- face-centered cubic Co, substitutional Nb atom (NbCo): DFT-PBEsol local magnetic moment on the solute atom -0.4 μB, difference in total spin moment between the defective and perfect supercells, M(defect) − M(perfect) -5.8 μB